DFT results

crystal & case & method & remark & result \\
\hline
unsupported (100) nanosheet comprising 12 cationic layers of antipolar Pbca-Hf0.5Zr0.5O2 & indexed on a 10.0 × 5.2 × 5.1 Å cell, Hf and Zr in alternate planes, bare & r2SCAN+rVV10 & this method missed its lab check & expansion (+) or contraction (−) of the 1–2 cation layer spacing relative to bulk (numbering starts at the outermost layer, both faces averaged) -2.2 %; expansion (+) or contraction (−) of the 2–3 cation layer spacing relative to bulk (numbering starts at the outermost layer, both faces averaged) 0.1 %; expansion (+) or contraction (−) of the 3–4 cation layer spacing relative to bulk (numbering starts at the outermost layer, both faces averaged) -0.2 %; expansion (+) or contraction (−) of the 4–5 cation layer spacing relative to bulk (numbering starts at the outermost layer, both faces averaged) 0.0 %; expansion (+) or contraction (−) of the 5–6 cation layer spacing relative to bulk (numbering starts at the outermost layer, both faces averaged) -0.1 %; expansion (+) or contraction (−) of the 6–7 cation layer spacing relative to bulk (numbering starts at the outermost layer, both faces averaged) -0.1 % \\
a free-standing (110) film of 8 cation layers cut from cubic (Fm-3m) HfO2 & bare & r2SCAN+rVV10 & this method missed its lab check; the film left that phase as it relaxed, and what it became depends on the search & expansion (+) or contraction (−) of the 1–2 cation layer spacing relative to bulk (numbering starts at the outermost layer, both faces averaged) -30.6 %; expansion (+) or contraction (−) of the 2–3 cation layer spacing relative to bulk (numbering starts at the outermost layer, both faces averaged) 33.4 %; expansion (+) or contraction (−) of the 3–4 cation layer spacing relative to bulk (numbering starts at the outermost layer, both faces averaged) -19.6 %; expansion (+) or contraction (−) of the 4–5 cation layer spacing relative to bulk (numbering starts at the outermost layer, both faces averaged) 22.6 % \\
substrate-free ZrO2 film with a thickness of 8 cation layers, cut parallel to the (110) plane of the polar Pca21 crystal & polar axis c, with 3 HF taken up on each face per 37 Å² cell & r2SCAN+rVV10 & not checked against measurements & expansion (+) or contraction (−) of the 1–2 cation layer spacing relative to bulk (numbering starts at the outermost layer, both faces averaged) 2.8 %; expansion (+) or contraction (−) of the 2–3 cation layer spacing relative to bulk (numbering starts at the outermost layer, both faces averaged) -1.5 %; expansion (+) or contraction (−) of the 3–4 cation layer spacing relative to bulk (numbering starts at the outermost layer, both faces averaged) 2.2 %; expansion (+) or contraction (−) of the 4–5 cation layer spacing relative to bulk (numbering starts at the outermost layer, both faces averaged) -1.1 % \\